AlHMe2 adsorbed on Si(100)-(2×1), with one Cl on each dimer atom, coverage 0.85 per nm², reacted: split into AlCH4Cl (with Cl from the surface, on Cl) and CH3 (on Si), 1 Al-C bond opened by ωB97M-V//r²SCAN+rVV10 (remark: not checked against measurements; counts from the monomer, though the vapour can be largely dimers; other products may be lower) => ΔE_ads, reactive, from the gas phase (exothermic < 0) -1.48 eV
NH adsorbed on α-cristobalite SiO2(101) with 4.9 single silanols per nm², coverage 0.61 per nm², reacted: NH2 (with H from the surface, on O) by ωB97M-V//r²SCAN+rVV10 (remark: the same calculation in r2SCAN+rVV10 missed its lab check; other products may be lower) => ΔE_ads, reactive, from the gas phase (exothermic < 0) -1.99 eV